With r²SCAN, we obtain for a Ga atom (bonded to 4 O; 3.96 Å from the defect) at an O vacancy with one H 2.8 Å away (charge -1; as H on metal; the missing O was bonded to 3 Ga; the metals nearest to the vacant site are Ga at 1.5 Å, Ga at 1.6 Å, Ga at 2.3 Å, Ga at 2.9 Å and Ga at 3.1 Å) in amorphous Ga-Zn-O with Ga:Zn = 5:1 (remark: such values missed their lab check; a learned potential made the glass; metals trap two of the electrons) a ⁷¹Ga C_Q of 8.3 MHz and an electric field gradient asymmetry parameter of 0.82.

Calculations on a Ga atom (bonded to 5 O at 1.86 to 2.09 Å) in amorphous In-Ga-O with In:Ga = 1:2 (undefected host, quenched structure no. 4) with HSE06 on r²SCAN geometries (remark: such values missed their lab check; a learned potential made the glass) yield a ⁷¹Ga C_Q of 15.2 MHz.

Calculations on a Ga atom (bonded to 4 O; 3.19 Å from the defect) at an O vacancy holding one H (charge -1; as H on metal; the missing O was bonded to 4 Ga; nearest metals Ga at 1.4 Å, Ga at 1.8 Å, Ga at 2.3 Å, Ga at 2.5 Å and Ga at 3.3 Å) in amorphous In-Ga-O with In:Ga = 1:5 with HSE06 on r²SCAN geometries (remark: such values missed their lab check; a learned potential made the glass; it may ionize in a larger cell; metals trap two of the electrons, and in HSE06 such forms are almost never as stable as charge +1) yield a ⁷¹Ga C_Q of 21.2 MHz.